Simulation summary

When Ga2O9Y4 (P21/c, No. 14) is calculated with G0W0 from r2SCAN (with r2SCAN's spin-orbit coupling added), the calculated direct QP gap (G₀W₀+SOC) is 6.03 eV and the calculated G₀W₀+SOC gap difference Eg(direct) − Eg(fundamental) is 0.00 eV. When BiO3Y (R3c, No. 161) is calculated with G0W0 from r2SCAN (with r2SCAN's spin-orbit coupling added), the calculated direct QP gap (G₀W₀+SOC) is 4.80 eV and the calculated G₀W₀+SOC gap difference Eg(direct) − Eg(fundamental) is 0.23 eV.